According to GGA-PBEsol, HfN<sub>3</sub>TiZr (Imm2, #44) (-3% equibiaxial strain in (001)) has a density of states within about 0.2 eV of the Fermi level of 0.366 states/eV per atom.
According to GGA-PBEsol, GeVZn<sub>2</sub> (P4/mmm, #123) has a density of states within about 0.2 eV of the Fermi level of 0.839 states/eV per atom, a mean Fermi velocity of 2.913 10⁵ m/s, a spin polarisation near the Fermi level of 49.71 % and a largest spin moment on one atom of 0.613 μB.